Simulation summary

[r²SCAN] B-doped wurtzite Al₀.₆₇Sc₀.₃₃N with B on 8.33% of cation sites, stress-free, one quasi-random Al28Sc16B4N48 cell, uniform polarization reversal through the layered hexagonal structure: ½ΔP on switching, c-axis component = 100.2 μC/cm²
[r2SCAN+rVV10] wurtzite AlN with Y on 41.7% of the cation sites, stress-free, one quasi-random Al28Y20N48 cell, uniform polarization reversal through the layered hexagonal structure: ½ΔP on switching, c-axis component = 98.3 μC/cm², mean displacement of the anion sublattice relative to the cation sublattice = 1.072 angstrom, path-averaged dynamical charge of the anion = -3.01 e
[LDA] vacancy-compensated Y-doped Pca2₁ HfO₂, Y on 6.25% of cation sites and vacancies on 1.56% of O sites, stress-free, one quasi-random Hf30Y2O63 cell, uniform polarization reversal through the tetragonal structure (remark: the tetragonal structure is distorted): ½ΔP on switching, c-axis component = 51.7 μC/cm²
[r2SCAN+rVV10] B-doped wurtzite GaN with B on 6.25% of cation sites, stress-free, one quasi-random Ga45B3N48 cell, uniform polarization reversal through the layered hexagonal structure: ½ΔP on switching, c-axis component = 137.6 μC/cm², mean displacement of the anion sublattice relative to the cation sublattice = 1.262 angstrom, path-averaged dynamical charge of the anion = -2.97 e
[r²SCAN] B-doped wurtzite Al₀.₆₇Sc₀.₃₃N with B on 16.7% of cation sites, stress-free, one quasi-random Al24Sc16B8N48 cell, uniform polarization reversal through the layered hexagonal structure: ½ΔP on switching, c-axis component = 103.5 μC/cm²
[PBEsol] Mg-doped wurtzite ZnO with Mg on 16.7% of cation sites, (0001) film at 0% biaxial strain, one quasi-random Zn40Mg8O48 cell, uniform polarization reversal through the layered hexagonal structure: ½ΔP on switching, c-axis component = 84.2 μC/cm²
[r2SCAN+rVV10] Mg-doped wurtzite ZnO with Mg on 66.7% of cation sites, (0001) film at -2% biaxial strain, one quasi-random Mg32Zn16O48 cell, uniform polarization reversal through the layered hexagonal structure: ½ΔP on switching, c-axis component = 87.8 μC/cm², mean displacement of the anion sublattice relative to the cation sublattice = 1.281 angstrom, path-averaged dynamical charge of the anion = -1.97 e
[PBEsol] w-Al₀.₆₇Sc₀.₃₃N:(Mg,O) with Mg substituting 2.08% of cations and O substituting 2.08% of anions, stress-free, one quasi-random Al31Sc16MgN47O cell, uniform polarization reversal through the layered hexagonal structure: ½ΔP on switching, c-axis component = 106.1 μC/cm²